DFT results

DFT-LDA predicts that Ge substituting for Ti in C15 TiCo2 (Fd-3m) (1 in 8) (remark: doubtful) has a ΔE_sub of 0.83 eV.

r2SCAN+D4 predicts that Sb substituting for Te in Sr2OTe (Cmcm) (1 in 8) has a ΔE_sub of 2.26 eV.

r²SCAN gives the Si_{Al} defect (site 2 of 2) in monoclinic In4Al2NP5 (#6) (1 in 4) a ΔE_sub of 1.65 eV.

HSE predicts that the Zr_{Ta} defect in rhombohedral Ba3Ta2O8 (#166) (1 in 4) (remark: doubtful: it includes the strain energy of another functional's geometry) has a ΔE_sub of 3.29 eV.

MACE-MPA-0+D3(BJ) (machine-learned potential) gives the Si_{Sb} defect in stibioclaudetite (SbAsO3) (#14) (1 in 8) a ΔE_sub of -1.31 eV.

SevenNet-0 (machine-learned potential) predicts that the Mn_{Ni} defect in awaruite (Ni3Fe) (1 in 24) has a ΔE_sub of 0.53 eV.

HSE gives the N_{C} defect (next to 3 Nb and 3 Ta) in rhombohedral VNb2TaC4 (#166) (1 in 16) a ΔE_sub of -0.85 eV.

BEEF-vdW gives Al substituting for Si (next to 6 Fe, 1 Ir and 6 Si) in Fe3IrSi4 (R3) (1 in 16) a ΔE_sub of 0.08 eV.